Calculated properties

Q: What does PBEsol ΔSCF on r2SCAN+rVV10 geometries give for a surface Al atom (bonded to 5 O, and to N of the adsorbate; 1.9 Å below the adsorbate-free surface's top heavy atom) beside intact adsorbed imidazole on amorphous Al2O3 with 7.2 OH per nm² (coverage 0.90 per nm²) (remark: one small patch, and a learned potential made the glass; the surface is metastable, as it has a lower form; its calibration, in a metal, may not carry over)?
A: The E<sub>B</sub>(Al 2p3/2) (adsorbate-free surface E<sub>vac</sub> = 0, calibrated to one experimental line) is 79.37 eV.